Calculated properties

* I4/mmm Bi2O2Se(101) on C2/m HgCdO2(010): r2SCAN+rVV10 with HSE06 band edges ΔE$_v$ (Bi$_2$O$_2$Se relative to HgCdO$_2$) 1.28 eV
* cubic CdS(110)/tetragonal InGaP$_2$(100) [zincblende (110)] heterojunction, lattice match 3: r2SCAN+rVV10 with HSE06 band edges (remark: this method missed its lab check) ΔE$_v$ (CdS relative to InGaP$_2$) -1.15 eV, ΔE$_c$ (CdS relative to InGaP$_2$) -0.82 eV
* rhombohedral Ga$_7$Te$_{10}$(01-12)/4H-CdBr$_2$(0001) [4H polytype] heterojunction: r2SCAN+rVV10 with HSE06 band edges ΔE$_v$ (Ga$_7$Te$_{10}$ relative to CdBr$_2$) 2.84 eV, ΔE$_c$ (Ga$_7$Te$_{10}$ relative to CdBr$_2$) 0.44 eV
* spinel MgSc$_2$S$_4$(110)/orthorhombic Ta$_3$N$_5$(001) heterojunction: r2SCAN+rVV10 with HSE06 band edges ΔE$_v$ (MgSc$_2$S$_4$ relative to Ta$_3$N$_5$) -0.58 eV, ΔE$_c$ (MgSc$_2$S$_4$ relative to Ta$_3$N$_5$) -0.21 eV
* I4/mmm BaO2(001) on Pnma NaMgF3(010): r2SCAN+rVV10 with HSE06 band edges ΔE$_v$ (BaO$_2$ relative to NaMgF$_3$) 3.61 eV, ΔE$_c$ (BaO$_2$ relative to NaMgF$_3$) -2.15 eV
* P-1 Mg2V2O7(01-1) on P63/mmc TlInS2(0001): r2SCAN+rVV10 with HSE06 band edges ΔE$_v$ (Mg$_2$V$_2$O$_7$ relative to TlInS$_2$) -3.76 eV, ΔE$_c$ (Mg$_2$V$_2$O$_7$ relative to TlInS$_2$) -0.32 eV
* cubic ScF$_3$(110)/chalcopyrite MgGeAs$_2$(110) heterojunction: r2SCAN+rVV10 with HSE06 band edges ΔE$_v$ (ScF$_3$ relative to MgGeAs$_2$) -5.56 eV, ΔE$_c$ (ScF$_3$ relative to MgGeAs$_2$) 1.72 eV
* P63/mmc Al5C3N(0001) on P63/mmc BaAgSb(0001): r2SCAN+rVV10 with HSE06 band edges ΔE$_v$ (Al$_5$C$_3$N relative to BaAgSb) -2.40 eV, ΔE$_c$ (Al$_5$C$_3$N relative to BaAgSb) -0.45 eV